First-principles data

- chromium manganese carbide (CrMn2C) (Cmcm, No. 63), (110) slab, 10.1 Å slab: DFT-r2SCAN (remark: doubtful) vacuum work function 3.92 eV
- niobium titanium vanadium oxide (Nb2TiVO8) (Cmmm, No. 65): SCAN electronic density of states near the Fermi level (within about 0.4 eV) 0.322 states/eV per atom, spin polarisation of the electronic states near the Fermi level 62.40 %, largest on-site spin moment 2.083 μ_B
- tantalum tungsten molybdenum carbide (Ta2WMoC4) (P3m1, No. 156), (11-20) slab, 7.4 Å slab: DFT-HSE06 vacuum work function 4.24 eV
- GeSb2Te4 (R3m, No. 160), cobalt dopant on a germanium site, sublattice concentration 1/4: PBEsol+DMFT max. long-lived d moment (PM state) 1.506 μ_B, largest equal-time local magnetic moment of any d shell 1.765 μ_B
- indium aluminum antimonide (In3AlSb4) (Cm, No. 8), bismuth dopant on an antimony site (site 6 of 8), sublattice concentration 1/16: DFT-r2SCAN lattice constant a 29.96 Å, unit-cell parameter b 4.574 Å, length of lattice vector c 7.929 Å, average bond length at the dopant site (4 nearest neighbors) 2.855 Å, change in average atomic volume 0.547 %
- Ti-Au-Al compound TiAuAl (I4mm, No. 107): WC electronic density of states near the Fermi level (within about 0.2 eV) 0.552 states/eV per atom, Fermi-surface average of v_F 3.920 10⁵ m/s
- potassium sodium indium iodide (KNaIn2I4) (P2/m, No. 10): B3PW91 calculated max. energy gap near E_F 3.391 eV, calculated ε(lowest unoccupied) − ε(highest occupied) 3.391 eV
- Pd-Ni compound Pd7Ni (Fm-3m, No. 225), neutral missing palladium atom (next to 2 Ni and 10 Pd), supercell size: 32 atoms, chemical potential limit: Ni-rich: MACE-MPA-0 (machine-learned potential) energy of formation 1.28 eV